hydroxylated (101) surface of α-cristobalite SiO2, 4.9 OH nm⁻², all single silanols, reaction Zn-O-H* + HfCl4 → Zn-O-HfCl3* + HCl (next cycle's ligand exchange; following O-H* + ZnMe2 → O-ZnMe* + CH4 and then O-ZnMe* + H2O → O-Zn(OH)* + CH4; the grafted Zn is bonded to one O and one OH of the surface), 1.63 nm² supercell
functional: HSE06-D3(BJ)//r2SCAN+rVV10
remark: r2SCAN+rVV10 missed its lab check on barriers
transition-state energy relative to the adsorbed state: 1.39 eV
transition state energy with respect to the isolated reactants: -0.69 eV
activation energy of the reverse reaction starting from the adsorbed products: 0.07 eV
maximum uphill energy along the full pathway through desorption, from any state to any later one: 1.65 eV